{"formula": "bare Ru(0001) versus amorphous SiO2 with 4.1 OH per nm²", "case": "initial uptake of AlCl3 after the inhibitor (dimethylamino)trimethylsilane (100 Pa; a full layer wherever it stays), precursor at 10 Pa", "xc": "transition-state theory on rev-vdW-DF2//r2SCAN+rVV10 (no better than guessing on published processes)", "remark": "this method missed its lab check on sticking probabilities; first steps on ideal surfaces, not a film's selectivity; one patch of a glass that a learned potential made; the limits are for a further step that takes 1 s or no time; the reference surface relaxed to a lower form; the slab has a lower form; this approach missed its lab check on selectivity; uptake on Ru(0001) is rough; uptake on SiO2 may be too high", "lower bound on the orders of magnitude by which uptake is faster on Ru(0001) than on SiO2 at 150 °C": 2.1, "upper limit of log10 of the uptake rate on Ru(0001) over that on SiO2 at 150 °C": 11.1}